r²SCAN+rVV10 + harmonic transition-state theory on rescaled rev-vdW-DF2 geometries and vibrations run on nitrogen outdiffusion at the rhodium (100) surface, the most weakly bound atom of an adsorbed layer of 5.2 N atoms/nm² (3 per cell), with the others left on the surface, from its most stable site up to 2.15 Å deep to that on the surface (remark: not checked against measurements) finished: log₁₀[k(200 °C)/s⁻¹] = 11.9, log₁₀[k(300 °C)/s⁻¹] = 12.1, log₁₀[k(400 °C)/s⁻¹] = 12.3
r²SCAN+rVV10 + harmonic transition-state theory on rescaled rev-vdW-DF2 geometries and vibrations run on inward hopping of N at the Si termination of ZrSi2(021), axes c < a < b, the most weakly bound atom of an adsorbed layer of 9.8 N atoms/nm² (6 per cell), with the others left on the surface, from its most stable site up to 2.58 Å deep to that 2.58 to 5.16 Å deep (remark: not checked against measurements; the layer reconstructs the surface, and other reconstructions may be lower; metastable, as a structure with one of the layer's atoms under the surface lies lower) finished: log₁₀[k(200 °C)/s⁻¹] = -13.3, log₁₀[k(300 °C)/s⁻¹] = -8.7, log₁₀[k(400 °C)/s⁻¹] = -5.5